[r²SCAN+rVV10] monoclinic Na3LaY2Se6 in C2/m: avg. Bader charge (Na) = 0.86 e, avg. Bader charge (La) = 1.84 e, avg. Bader charge (Y) = 1.97 e, avg. Bader charge (Se) = -1.39 e
[r²SCAN+rVV10] orthorhombic RbKPtS2 in Imm2: electron band mass = 0.78 m0
[r²SCAN+rVV10 shifted to the HSE06 gap] rhombohedral HgGeI2 in R3m: zero-frequency electronic refractive index = 2.80, high-frequency relative permittivity = 7.85, refractive index at 589 nm = 3.19, long-wavelength refractive-index anisotropy = 0.026, birefringence at 589 nm = 0.016, photon energy at which the direct absorption coefficient reaches 1 μm⁻¹ = 2.54 eV
[r²SCAN+rVV10] rhombohedral NiCo3Te8 in R-3m: principal EFG component V_zz at the Ni site = 1.25 ×10²¹ V/m², EFG asymmetry parameter η at the Ni site = 0.00, size of the Ni NMR quadrupolar coupling C_Q = 4.89 MHz, position of the highest-frequency peak in the nickel NQR spectrum = 2.44 MHz, principal EFG component V_zz at the Co site = 1.67 ×10²¹ V/m², EFG asymmetry parameter η at the Co site = 0.14